Simulation summary

At the optB88-vdW level, Zn substituting for As (Zn_As) in cubic Cu3AsS4 (P-43m) (1 of 8 replaced) shows a density of states within about 0.4 eV of the Fermi level of 0.414 states/eV per atom.

According to optPBE-vdW, Cd substituting for Pd (Cd_Pd) (next to 2 Pd and 8 Ti) in tetragonal Pd5Ti3 (P4/mmm) (1 of 20 replaced) has a density of states within about 0.4 eV of the Fermi level of 0.788 states/eV per atom.

At the PBEsol+SOC level, cubic PtMgAs (F-43m) shows a density of states within about 0.4 eV of the Fermi level of 0.422 states/eV per atom.

According to LDA, Sb substituting for Se (site 4 of 7) in Mo3VSe7Te (P3m1) (1 in 21) has a density of states within about 0.4 eV of the Fermi level of 0.327 states/eV per atom, a spin polarisation near the Fermi level of -0.61 %, a net spin moment of the cell of 2.422 μB and a largest spin moment on one atom of 0.867 μB.

According to r²SCAN, Pt substituting for Pd (Pt_Pd) (site 1 of 5) in tetragonal AlZnPd14 (P4/mmm) (1 of 28 replaced) has a density of states within about 0.4 eV of the Fermi level of 1.072 states/eV per atom.

At the AM05 level, Ni substituting for Fe in FeB (Cmcm) (1 in 12) shows a density of states within about 0.4 eV of the Fermi level of 0.756 states/eV per atom and a spin polarisation near the Fermi level of -45.66 %.

According to mBEEF, tetragonal Ag2MgBa2 (P4/mbm) has a density of states within about 0.4 eV of the Fermi level of 0.697 states/eV per atom.

According to LDA, a neutral W vacancy defect (v_W) in trigonal WNbTe4 (P-3m1) (supercell of 48 atoms) (remark: doubtful: the cells may differ in a second way, such as a distortion that only some of them made, so their differences needn't come from the stated change) has a density of states within about 0.4 eV of the Fermi level of 0.621 states/eV per atom.